1. Sc2TiN2 (P-3m1): r²SCAN resistivity at 300 K 26 μΩ cm
2. MnP-type PtGe (Pnma), (011) surface: r²SCAN work function 4.8 eV
3. (100)-oriented Bi2AgPdTiNa surface (I2_12_12_1, no. 24): r²SCAN (remark: may be polar) surface energy 0.7 J/m²
4. WV2Se3S3 (P6_3cm, no. 185): HSE computed least direct gap 1.05 eV
5. TaLiI6 (R-3, no. 148): r²SCAN+rVV10 density 5.64 g/cm³, energy above competing phases 37 meV/atom, cohesive energy 3.04 eV/atom
6. double perovskite CoSr2TeO6: r²SCAN+U electrons' distance to the next band at their edge 0.82 eV, holes' least distance to the next band, among the states near their edge 0.04 eV, hole mass in the lightest direction 2.65 mₑ, hole mass in the heaviest direction 3.32 mₑ, distance from the holes' edge to the other spin's 0.00 eV, holes' distance to the next band at their edge 0.10 eV
7. In3ZnAsS4 (P1, no. 1): r²SCAN electronic permittivity 6.41
8. Co4Ge3Sb6Te3 (R-3, no. 148), temperature: 300, carriers: electrons, doping: 19: r²SCAN ratio of the best axis's peak power factor with electrons at 300 K by AMSET to the worst axis's at that doping 1.2, peak figure of merit with electrons at 300 K for an assumed lattice 0.83, electrons' deformation potential 2.2 eV, electronic permittivity, as AMSET was given it 24.8, static permittivity, as AMSET was given it 33.5, polar phonon's effective energy 26 meV
9. Sn2Ir3Ge (P-62m, no. 189): r²SCAN bulk modulus 182 GPa
10. Bi2Sn2Te3 (R-3m): r²SCAN, from the Fermi surface mean plasma frequency in r2SCAN 4.65 eV
11. Cu3Hg2Ga3Ge4Te16 (P-4), temperature: 600, bands: hse06, carriers: electrons, doping: 19: phonons at Γ and the response to a field (r²SCAN) static permittivity, as AMSET was given it 15.4, polar phonon's effective energy 13 meV
12. anatase HfO2: G₀W₀@r²SCAN hole mass by G0W0, in the lightest direction 1.61 mₑ, hole mass by G0W0, in the heaviest direction 2.12 mₑ
13. SnGaAgSiP4 (P-42c, no. 112): r²SCAN density 4.35 g/cm³, energy above competing phases 27 meV/atom, cohesive energy 3.60 eV/atom
14. BiHf2 (I4/mmm, no. 139): r²SCAN+rVV10 formation energy -0.2 eV per atom
15. NiLiSbO4 (Pmc2_1, no. 26): r²SCAN+U largest atomic moment 1.70 μB, magnetisation 0.00 T, lead of parallel spins over the best other order -2 meV per magnetic atom
16. GeSiSe3 (C2/m, no. 12): r²SCAN electronic permittivity by r2SCAN 7.35
17. ZnSiAs2 (R3m), (0001) surface: r²SCAN+rVV10 surface energy 0.6 J/m²
18. W2AlLiN4 (Pnnm, no. 58): r²SCAN computed band gap 0.9 eV
19. Li5Ni4AlTi2O12 (C2): r²SCAN volume 9 Å³ per atom
20. Ta3Sc2CoBa6O18 (R-3m, no. 166): r²SCAN+rVV10 density 7.15 g/cm³, energy above competing phases 22 meV/atom, cohesive energy 6.76 eV/atom
21. Zr3SiO8 (I-42m), (112) surface: r²SCAN surface energy 1.5 J/m²
22. brownmillerite-type Al2Ca2O5: Boltzmann equation in r²SCAN share of the lattice thermal conductivity that is tunnelling between modes at 300 K by the Boltzmann equation in r2SCAN 16.16 %, ratio of the best direction's lattice thermal conductivity to the worst's at 300 K by the Boltzmann equation in r2SCAN 1.34, lattice thermal conductivity in its worst direction at 300 K by the Boltzmann equation in r2SCAN 4.64 W/(m K), mean width of the phonons, as a share of their frequency, in r2SCAN at 300 K 3.7 %, mean lattice thermal conductivity at 300 K by the Boltzmann equation in r2SCAN 5.46 W/(m K)
23. Zn2SnSeSCl4 (Pcca): r²SCAN+rVV10 volume 25 Å³ per atom
24. InCs6O3 (C2/m, no. 12), wavelength: 555, thickness: 200: r²SCAN+rVV10 least plasma energy over polarisations 1.58 eV, ratio of the second-greatest to the greatest of the three principal plasma energies 0.90, width of the clear window above the lowest plasmon 2.50 eV, reflectance at 555 nm 2 %, plasmonic quality −ε1/ε2 at 555 nm 0.00, lightness L* 21
25. NbHgHSe2 (P-6m2, no. 187), carriers: electrons, per-atom: 0.05: r²SCAN superconducting temperature with 0.05 electrons per atom in r2SCAN 3.8 K, superconducting temperature by anisotropic theory with 0.05 electrons per atom in r2SCAN 4.0 K, electron-phonon coupling λ with 0.05 electrons per atom in r2SCAN 0.58, logarithmic mean energy of the phonons that couple with 0.05 electrons per atom in r2SCAN 17.5 meV
26. ZnMgF4 (P2/c, no. 13), temperature: 300: Boltzmann equation in PET-MAD, on a structure that the potential relaxed and DFT didn't mean lattice thermal conductivity at 300 K by the Boltzmann equation in a learned potential 6.48 W/(m K), lattice thermal conductivity in its best direction at 300 K by the Boltzmann equation in a learned potential 7.08 W/(m K), lattice thermal conductivity in its worst direction at 300 K by the Boltzmann equation in a learned potential 6.17 W/(m K), ratio of the best direction's lattice thermal conductivity to the worst's at 300 K by the Boltzmann equation in a learned potential 1.15, mean lattice thermal conductivity with one isotope of each element at 300 K by the Boltzmann equation in a learned potential 6.55 W/(m K), mean width of the phonons, as a share of their frequency, at 300 K by the Boltzmann equation in a learned potential 2.10 %
27. Pb3SeS2 (I4/mmm, no. 139): r²SCAN bulk modulus 54 GPa
28. LaZrTaO6 (P312): PBE0 formation energy -3.4 eV per atom
29. GaGeAsTe (R3m, no. 160): HSE computed least direct gap 0.57 eV
30. Ga3Co8Fe4Ge (R-3m, no. 166): r²SCAN+DMFT at 600 K with a fixed double counting, paramagnetic, with an assumed rate for phonons resistivity at 600 K by DMFT 195 μΩ cm, paramagnet's Seebeck coefficient at 600 K by DMFT -25 μV/K
31. BiAsSe3 (Pnma, no. 62): r²SCAN+rVV10 net magnetic moment 0.0 μB per atom
32. OsS2 (Pnnm, no. 58): r²SCAN shear modulus 132 GPa, Young's modulus 319 GPa